DFT results

Formula; Functional; Remark; log10 of the rate constant for desorption in s⁻¹ at 200 °C; log10 of the rate constant for desorption in s⁻¹ at 300 °C; log10 of the rate constant for desorption in s⁻¹ at 400 °C
atomic Cl adsorbate/Mo(110) system; detailed balance with unit sticking on r²SCAN+rVV10//rev-vdW-DF2; the same calculation in rev-vdW-DF2 missed its lab check on binding energies; -33.6; -25.2; -19.3